Simulation summary

AuGaOSe (Pmm2, #25), pressure: 2 GPa | DFT-LDA | electronic DOS in a window of about ±0.2 eV centered on the Fermi energy: 0.405 states/eV per atom
TaW2 (Fmmm, #69), ε_[010] = +0.75%, uniaxial | GGA-PBE | cell parameter a: 3.208 Å | b lattice parameter: 4.616 Å | c-axis lattice parameter: 13.59 Å | ρ: 18.11 g/cm3 | average nearest-neighbor distance: 2.749 Å | distance from tantalum to the closest atom in its first coordination shell: 2.802 Å